Calculated properties

Y2O2(CO3) (Cmcm) was studied in DFT-r2SCAN, where its c-axis hole mass m_h,c equals 1.1 m_0, its hole effective mass along the b axis equals 2.0 m_0 and its effective hole mass parallel to a equals 3.2 m_0.
C16H8Br2N2 (Cc) was studied in r2SCAN+rVV10, where its hole effective mass m_h* at 2° from [001] equals 4.7 m_0, its hole effective mass along the b axis equals 12 m_0 and its hole effective mass m_h* at 2° from the (100) normal equals 16 m_0.
MgMnV4O12 (P1) was studied in r2SCAN+U, where its hole effective mass along a direction 13° from [1−10] equals 1.6 m_0 and its hole effective mass along a direction 17° from [110] equals 6.2 m_0.
K3PdIn2O6 (C2/m) was studied in DFT-r2SCAN, where its m_h at 3° to [100] equals 4.8 m_0 and its effective hole mass along a direction tilted 3° from the normal to the a–b plane equals 47 m_0.
KAsS3 (P2_1) was studied in r2SCAN+rVV10, where its hole effective mass along a direction 25° from [101] equals 0.95 m_0, its hole effective mass along the b axis equals 1.5 m_0 and its hole effective mass along a direction 4° from [10−1] equals 4.8 m_0.
NaCoS2 (P-3m1) was studied in DFT-r2SCAN, where its effective mass of holes in the a–b plane equals 2.7 m_0 and its c-axis hole mass m_h,c equals 5.8 m_0.
BaNbO2N (P4/mmm) was studied in DFT-r2SCAN, where its effective mass of holes in the a–b plane equals 0.92 m_0 and its c-axis hole mass m_h,c equals 0.15 m_0.
C18H46Cl2N2O2Si2 (P-1) was studied in r2SCAN+rVV10, where its effective mass of holes at 6° to the ac-plane normal equals 9.8 m_0 and its m_h at 6° to [100] equals 18 m_0.